Computed values

Task: estimate the DFT (r2SCAN) result for In4As2NP [Cm] (+3% uniaxial strain along [001], other dimensions held).
Answer: lowest zone-center optical phonon frequency (negative if imaginary) 40.03 1/cm